First-principles data

Crystal; System; Theory; Remark; Mean effective coordination number (ECoN) of Y; Average Y bond length [Å]; Mean Bader charge qB of yttrium [e]; min. Y–Y pair distance [Å]; Smallest separation between yttrium and a vacant oxygen site [Å]; Average bond vector change in regions remote from the dopants [Å]
M-phase (P21/c) ZrO₂ (1̄11) film with 6 layers of metal ions and vacuum on both sides; bare, defects per 44 Å²: 2 Y on Zr and 1 V_O, dopant position: cation layer 1 (surface); r2SCAN+rVV10; not checked against measurements; 5.4; 2.256; 2.24; 3.51; 2.15; 0.01
a free-standing (100) film of 6 cation layers cut from polar orthorhombic (Pca21) Hf0.5Zr0.5O2; polar axis c, Hf and Zr in alternate planes, 1×2 cell, bare, doped with 2 Y for Hf and 1 O vacancy per 51 Å² cell, dopants in the middle layers; r2SCAN+rVV10; "not checked against measurements; the doped film is only metastable"; 5.95; 2.232; 2.21; 3.70; 2.09; 0.13